DFT results

formula & symmetry & theory & ΔE$_{f}$ [eV per atom] \\
\hline
Cd$_{2}$(SeO$_{4}$)(OH)$_{2}$ & C2/c & r²SCAN & -1.10 \\